Formula	Symmetry	Case	Functional	Mean outward shift of the defect site's first shell of neighbours [Å]	Largest shift of a host atom [Å]
MnRbO6I	P312, no. 149	neutral vacancy on the O sublattice (VO), 27-atom cell	r²SCAN	0.038	0.268